Computed values

crystal; symmetry; case; theory; remark; result
monoclinic zirconium dioxide; -; F–H defect pair (F_i–H_i), C1 geometry, q = +1; HSE06 at r²SCAN's lattice; -; "bond length H-O (at the defect) 0.969 Å; distance H···O (to the nearest acceptor that the defect's H faces) 1.842 Å; bond length F-O (the shortest at the defect) 2.115 Å"
β-gallium(III) oxide; C2/m; H interstitial (H_i), Cs geometry, charge q = +1; PBEsol at r²SCAN's lattice; -; "bond length H-O (at the defect) 1.150 Å; distance H···O (to the nearest acceptor that the defect's H faces) 1.284 Å"
polar orthorhombic hafnia; Pca2_1; H–O defect pair (H_i–O_i), charge state +1, 3-fold coordinated O site, C1 symmetry; HSE06 at r²SCAN's lattice; the structure may be metastable in r2SCAN; "bond length H-O (at the defect) 0.966 Å; distance H···O (to the nearest acceptor that the defect's H faces) 2.106 Å; bond length O-O (at the defect) 1.421 Å"
HfZrO4 (HZO); Pc; Y–H defect pair (Y_Zr–H_i), polar o-phase, Hf/Zr on alternating (001) planes, q = 0, defect point group C1; r²SCAN; -; "bond length H-O (at the defect) 0.973 Å; distance H···O (to the nearest acceptor that the defect's H faces) 2.062 Å; net spin moment 0 μB"